DFT results

MgPd<sub>2</sub>As in Cmcm by CHGNet 0.3.0 (machine-learned potential) (remark: doubtful: it relaxed to a cell whose proportions differ from the given one's by over 8%) -> atomic volume 16.7 Å³ per atom
FeAlO<sub>4</sub> in I4<sub>1</sub>md by r²SCAN+rVV10 (remark: not the ground state) -> calculated ε(lowest unoccupied) − ε(highest occupied) 0.070 eV
rutile WO<sub>2</sub>(101) surface, 4.7 Å film by r²SCAN+SOC -> electronic density of states near the Fermi level (within about 0.2 eV) 0.196 states/eV per atom
WTiO<sub>4</sub> in I4<sub>1</sub>md by DFT (r2SCAN) -> electronic density of states near the Fermi level (within about 0.4 eV) 0.510 states/eV per atom
La<sub>5</sub>FeAg<sub>2</sub>(010) surface in Pbam, 18.3 Å film by hybrid DFT (HSE06) (remark: doubtful: it includes the strain energy of another functional's geometry) -> γ<sub>surf</sub> 0.63 J m-2
NaBiHf<sub>2</sub>O<sub>6</sub> in C2/m, point defect N<sub>O</sub> (2-fold site), 1 in 18 by DFT-PBEsol -> total magnetic moment per cell 1 μ_B, largest local spin magnetic moment μ<sub>spin</sub> 0.644 μ_B
RuCo in R-3m by PBEsol+DMFT -> maximum long-time d-shell magnetic moment in the paramagnetic phase 0.720 μ_B, largest unscreened (instantaneous) d-shell local moment 1.642 μ_B
InGaB2N4 in I-42m, neutral In vacancy, 32-atom cell, from the pure elements by hybrid DFT (HSE06) (remark: doubtful: it includes the strain energy of another functional's geometry) -> formation energy E<sub>f</sub> 3.49 eV